{"formula": "Nb5B2P", "sg": "Fmmm", "case": "Bi substituting for P, 1 in 4", "xc": "r2SCAN", "energy of substitution [eV]": 4.41}